| crystal | space group | system | theory | remark | result | measured |
|---|---|---|---|---|---|---|
| Ta2O5 (010) surface | Cmmm, #65 | 6.5 Å thick | PBE | doubtful: it includes the strain energy of another functional's geometry | E_surf 0.54 J m⁻² | - |
| Si4GeC3 | P-43m | - | LDA | - | largest normal-mode wavenumber at the simulation cell's Brillouin-zone center 668.9 cm⁻¹; energy of mixing ΔE_mix (reference states: SiGe and SiC, both in space group F-43m) 397.6 meV atom⁻¹ | - |
| Al2In2P2AsSb | Pmm2 | - | r2SCAN+D3(BJ)-ATM | - | average volume per atom 25.4 Å³/atom | - |
| SnSTe | P3m1 | sheet, 1 layer | r2SCAN+rVV10 | doubtful | work function Φ 5.68 eV | - |
| δ′-Ti2N | I41/amd | B substituting for N, 1 in 10 | PBEsol | - | length of lattice vector a 4.130 Å; cell length c 8.796 Å; average bond length at the dopant site (6 nearest neighbors) 2.116 Å; atomic volume change ΔΩ/Ω0 1.431 % | - |
| fcc Au | - | substitutional Al atom (AlAu), site fraction 1/27 | MACE-MPA-0 (machine-learned potential) | - | substitutional energy -0.86 eV | - |
| Co7Fe | P-6m2, #187 | - | PBE | doubtful: it includes the strain energy of another functional's geometry | ΔE_mix vs. P63/mmc Co and P63/mmc Fe 8.527 meV atom⁻¹ | - |
| ordered InAs0.8Sb0.2 | R3m, #160 | - | PET-OMAD-S (machine-learned potential) | - | GH 22.63 GPa; Hill-averaged Young's modulus 58.85 GPa; C11 83.68 GPa; C12 33.96 GPa; C13 28.62 GPa; C33 92.12 GPa | - |
| Al3Cu2 (0001) surface | P-3m1, #164 | 10.1 Å thick | SevenNet-0 (machine-learned potential) | - | E_surf 0.93 J m⁻² | - |
| Ni9PtFe2 | P4/mmm, #123 | - | PBEsol | - | density of electronic states g(E) within roughly 0.4 eV on either side of the Fermi level 1.079 states/eV per atom; spin polarisation near the Fermi level -55.06 %; largest local magnetic moment (spin contribution) 2.845 Bohr magnetons | - |
| GaS | - | substitutional As impurity at the S site (AsS) in a sheet, biaxial strain ε∥ = +1.2%, As doping level 5.56% | PBE | - | total spin magnetic moment of the cell 1 Bohr magnetons; largest local magnetic moment (spin contribution) 0.167 Bohr magnetons | - |
| GaAl3In2N6 | Cm, #8 | - | PET-OMat-S+D3(BJ) (machine-learned potential) | - | GH 89.42 GPa; Hill-averaged Young's modulus 227.6 GPa; largest normal-mode wavenumber at the simulation cell's Brillouin-zone center 736.2 cm⁻¹; energy of mixing ΔE_mix (reference states: InGa2N3 and InAl2N3, both in space group Cm) -0.208 meV atom⁻¹; ν_VRH 0.272; Vickers hardness HV from an empirical formula 13.50 GPa | - |
| GaIn3As3P | Amm2, #38 | - | PBEsol | - | density 5.332 g/cm^3; average distance from each atom to its closest neighbor 2.532 Å; length of lattice vector a 4.180 Å; b 8.404 Å; cell length c 11.88 Å; mean bond length at the P site for 4-fold coordination 2.528 Å | - |
| antifluorite Li2Se | Fm-3m | (111) surface, 13.7 Å film | PBE+D3 | - | IP 4.52 eV | - |
| MgCl2 | Pmma, #51 | 2D sheet, 2L | r2SCAN+D3(BJ) | - | calculated energy gap 5.34 eV | bulk MgCl2 (R-3m): band gap 9.2 eV |
| BaSrTi2O6 | R3m | - | PBEsol | - | average volume per atom 12.3 Å³/atom | - |